| crystal | system | method | remark | core-level Zn 2p3/2 binding energy (from the vacuum level of the adsorbate-free surface, calibrated to one measured line) [eV] |
|---|---|---|---|---|
| fluorinated wurtzite ZnO(10-10), with 11.9 F per nm² | surface Zn atom (bonded to 2 F and O, and to Cl of the adsorbate; 1.3 Å below the adsorbate-free surface's top heavy atom) beside reacted HCl (split into Cl (on Zn) and H (on O)), coverage 0.75 per nm² | PBEsol ΔSCF on r²SCAN+rVV10 geometries | its lab check passed, but had no case like this; the surface is metastable, as it has a lower form; its calibration, in a metal, may not carry over; other products may be lower | 1028.59 |